Simulation summary

CHF<sub>3</sub> on the bare NiAl(110) surface, molecularly adsorbed at 1.08 per nm² | r²SCAN+rVV10 | smallest interatomic distance between non-bonded adsorbate H and surface Ni atoms: 2.99 Å | largest Δr(C–F) upon adsorption: 0.005 Å | largest Δr(C–H) upon adsorption: 0.002 Å